Simulation summary

1. cubic Ag2S (space group Pn-3m, cubic): WC average electron effective mass 0.34 m_e; vs expt.: Ag2S (β): electron mass 0.23 m_e
2. Pb2HfTiO6 (space group P4mm): PBE+U average electron effective mass 0.31 m_e
3. BaCaZr2O6 (space group Cmmm): DFT (PBE) average electron effective mass 0.54 m_e
4. monoclinic In3AlB2N6 (space group Cm, monoclinic), at 2.5 GPa: DFT (r2SCAN) average electron effective mass 0.24 m_e
5. YInGa2O6 (space group P-3m1): LAK average electron effective mass 0.33 m_e
6. GeSn2S3Se3, atomically thin sheet: DFT (PBEsol) average electron effective mass 0.30 m_e
7. trigonal WMoS2Se2 (space group P3m1, trigonal): DFT-LDA average electron effective mass 0.50 m_e
8. trigonal GaAl5Sb3As3 (space group P3m1, trigonal): DFT (r2SCAN) (remark: doubtful: the gap is so narrow that the bands may be inverted) average electron effective mass 0.09 m_e
9. trigonal CdZnS2 (space group P3m1, trigonal), +4.5% biaxial strain in the (0001) plane, other dimensions held: GLLB-SC average electron effective mass 0.17 m_e
10. Pb2HfZrO6 (space group Fm-3m): SCAN average electron effective mass 0.28 m_e
11. monoclinic Sn4S7Se (space group Pm, monoclinic), +3% uniaxial strain along [100]: PBE+D3(BJ) average electron effective mass 0.37 m_e
12. WMoO6, atomically thin sheet, +0.5% uniaxial strain along a shortest lattice vector: PBEsol+U average electron effective mass 0.35 m_e
13. rhombohedral KNbSe3 (space group R3m, rhombohedral): DFT (r2SCAN) average electron effective mass 0.42 m_e
14. monoclinic Zr2TiGeO8 (space group Cm, monoclinic), +2% biaxial strain in the (100) plane: DFT (r2SCAN) average electron effective mass 1.42 m_e
15. rhombohedral GaInO3 (space group R-3c, rhombohedral): DFT (r2SCAN) average electron effective mass 0.18 m_e
16. Sn2Ge2SeTe3 (space group Cm): DFT (r2SCAN) (remark: doubtful) average electron effective mass 0.19 m_e
17. hexagonal CaFCl (space group P63/mmc, hexagonal): PBE+D3 average electron effective mass 0.55 m_e
18. monoclinic SiGe5N8 (space group Pm, monoclinic), -1% uniaxial strain along [010]: DFT-LDA average electron effective mass 0.33 m_e
19. 4H-GeC, +2% biaxial strain in the (0001) plane: DFT (PBEsol) average electron effective mass 0.36 m_e
20. baddeleyite-type HfO2, -0.5% biaxial strain in the (100) plane: optB86b-vdW average electron effective mass 1.50 m_e
21. NaAuRe2O8 (space group I-4): revPBE average electron effective mass 0.75 m_e
22. monoclinic Al2SiGeO7 (space group Cm, monoclinic): mBJ average electron effective mass 0.54 m_e
23. orthorhombic HfZrTi2O8 (space group C222, orthorhombic): DFT (PBE) (remark: doubtful) average electron effective mass 0.81 m_e
24. orthorhombic SrHfO3 (space group Pnma, orthorhombic): DFT (PBEsol) average electron effective mass 0.59 m_e